## Al₄InPAs₄ (R3m), +1.5% [0001] uniaxial strain, lateral dimensions fixed
GFN1-xTB (tight binding) results
energy relative to the unstrained cell: 1.746 meV/atom
uniaxial stress, positive in tension: 1.640 GPa

## ZnCu₂Sc₃ (P4/mmm), +1% [110] uniaxial strain, lateral dimensions fixed
MACE-MPA-0 (machine-learned potential) results
energy relative to the unstrained cell: 0.729 meV/atom
uniaxial stress, positive in tension: 1.308 GPa

## Ag₄Rh (I4/m), -1.2% [001] uniaxial strain
PET-OMat-S (machine-learned potential) results
energy relative to the unstrained cell: 0.425 meV/atom
uniaxial stress, positive in tension: -0.644 GPa

## Sn₄PdCo₂ (R3̄m), +0.75% equibiaxial strain in (0001)
MACE-MPA-0 (machine-learned potential) results
energy relative to the unstrained cell: 0.964 meV/atom
mean in-plane stress, positive in tension: 1.062 GPa

## zinc telluride, +2.4% [110] uniaxial strain
CHGNet 0.3.0+D3(BJ) (machine-learned potential) results
energy relative to the unstrained cell: 0.758 meV/atom
uniaxial stress, positive in tension: 0.337 GPa

## GeSi3 (P-6m2), -2% biaxial strain in the (0001) plane
DFT-LDA results
energy relative to the unstrained cell: 11.75 meV/atom
mean in-plane stress, positive in tension: -4.762 GPa

## α-cadmium diphosphide, -0.5% [010] uniaxial strain
DFT (PBEsol) results
energy relative to the unstrained cell: 0.107 meV/atom
uniaxial stress, positive in tension: -0.299 GPa

## AlIn₅P₄Sb₂ (P3m1), +0.75% [11̄00] uniaxial strain
SevenNet-l3i5 (machine-learned potential) results
energy relative to the unstrained cell: 0.306 meV/atom
uniaxial stress, positive in tension: 0.461 GPa

## Sn6STe5 (P-3m1), -4.5% biaxial strain in the (10-10) plane, other dimensions held
HSE06 hybrid DFT results
energy relative to the unstrained cell: 46.67 meV/atom
mean in-plane stress, positive in tension: -6.152 GPa

## AlGa₂As₃ (I4̄m2), +1% equibiaxial strain in (001)
PBEsol+D3(BJ) results
energy relative to the unstrained cell: 1.556 meV/atom
mean in-plane stress, positive in tension: 1.095 GPa

## bismuth thiobromide (P2₁/m), -0.8% equibiaxial strain in (100)
MACE-MPA-0+D3(BJ) (machine-learned potential) results
energy relative to the unstrained cell: 0.591 meV/atom
mean in-plane stress, positive in tension: -0.393 GPa

## gallium monoarsenide, +2% equibiaxial strain in (110)
SevenNet-0+D3(BJ) (machine-learned potential) results
energy relative to the unstrained cell: 6.132 meV/atom
mean in-plane stress, positive in tension: 2.123 GPa

## platinous sulfide (P4₂/m), +0.75% equibiaxial strain in (001)
r2SCAN meta-GGA results
energy relative to the unstrained cell: 1.526 meV/atom
mean in-plane stress, positive in tension: 1.883 GPa

## α-Bi₂SeO₅ (Aem2), +1.6% equibiaxial strain in (100)
r2SCAN+D3(BJ) results
energy relative to the unstrained cell: 2.606 meV/atom
mean in-plane stress, positive in tension: 1.591 GPa

## TaLaBa₂O₆ (R3̄), +1.6% [11̄00] uniaxial strain
DFT (PBEsol) results
remark: doubtful: a reported test of magnetic order or of stability may not show what is said of it
energy relative to the unstrained cell: 0.080 meV/atom

## L10 titanium monoaluminide, sheared by +3.6% between the [001] and [110] axes
EAM (force field) results
energy relative to the unstrained cell: 6.255 meV/atom
shear stress: 3.328 GPa

## Te (P3121), +0.5% uniaxial strain along [0001]
PBEsol+D3 results
remark: doubtful: it relaxed to a cell whose proportions differ from the given one's by over 8%
energy relative to the unstrained cell: 0.183 meV/atom
uniaxial stress, positive in tension: 0.276 GPa

## AlGa₃PAs₃ (R3m), -1.2% equibiaxial strain in (112̄0)
PET-OMAD-S (machine-learned potential) results
energy relative to the unstrained cell: 2.800 meV/atom
mean in-plane stress, positive in tension: -1.714 GPa

## Sn₂SrBaN₄ (I4̄), +1% [110] uniaxial strain
vdW-DF-cx results
energy relative to the unstrained cell: -0.045 meV/atom
uniaxial stress, positive in tension: 0.066 GPa

## Cd3HgSb4As4 (R3m), +4.5% biaxial strain in the (0001) plane, other dimensions held
AM05 results
remark: doubtful
energy relative to the unstrained cell: 25.49 meV/atom

## SnZnSc₂O₆ (R3), +2% [0001] uniaxial strain
r2SCAN meta-GGA results
energy relative to the unstrained cell: 2.730 meV/atom
uniaxial stress, positive in tension: 3.793 GPa

## Ta2Si (I4/mcm), -1.5% biaxial strain in the (001) plane
DFT (PBEsol) results
remark: doubtful
energy relative to the unstrained cell: 8.028 meV/atom

## magnesium monoxide (P4₂/mnm), -1.5% [110] uniaxial strain, lateral dimensions fixed
rigid-ion Morse (force field) results
energy relative to the unstrained cell: 1.318 meV/atom
uniaxial stress, positive in tension: -2.236 GPa

## AgAu₄Ni (P4/mmm), sheared by +4.5% between the [100] and [001] axes
MACE-MPA-0 (machine-learned potential) results
energy relative to the unstrained cell: 4.340 meV/atom
shear stress: 1.842 GPa